{"formula": "HgWO4", "sg": "C2/c", "xc": "DFT-r2SCAN", "net magnetic moment μ [μ_B/atom]": 0.00}
{"formula": "NaLiTa2O6", "sg": "Immm", "xc": "DFT-r2SCAN", "calculated energy band gap [eV]": 3.32}